First-principles data

DD-PBE0 on HSE06 geometries gives the Ta–vacancy complex (Ta$_\text{Sn}$–V$_\text{Sn}$) in rutile SnO$_2$ [P4$_2$/mnm] (charge -2, spin 1/2, about C1 symmetry, nucleus: Sn with 6 O at 1.97 to 2.10 Å, 5.07 Å from the atom with the most spin) a net spin on the atom (in its Voronoi cell) of 0.000 electrons.

harmonic transition-state theory on r²SCAN+rVV10//rev-vdW-DF2 predicts that Si$_3$H$_8$(ads) → SiH$_3$SiH$_2$SiH$_2$(ads) + H(ads) over Cp-precovered (1.9 per nm²) Co/Si-terminated CoSi(100) (simulation cell of 1.56 nm² in the surface plane) (remark: the same calculation in rev-vdW-DF2 missed its lab check on clean surfaces' barriers; an adsorbate has partly split; the slab's lower magnetic state isn't used) has a log10 of the backward rate constant in s⁻¹ (300 °C, per site at unit coverages) of 4.7.

optB88-vdW on rev-vdW-DF2 geometries gives an ordered monolayer of the alcohol C18H38O (R-OH → RO* + ½ H2, R = octadecyl) on bare TiN(100) (4.48 molecules per nm², 2 per cell) (remark: this kind of calculation missed its lab check; such changes were mostly too negative; noisy by about 0.05 eV) a change in work function on coating of 0.12 eV.

optB86b-vdW on r²SCAN geometries gives Li diffusion via vacancies in V$_2$N [P$\bar{3}$1m] (occupying the V lattice site, associated with a missing V atom) (remark: the same calculation in r2SCAN missed its lab check; a structure wasn't relaxed in its final electronic state) an activation energy of diffusion at a fixed vacancy concentration of 2.47 eV.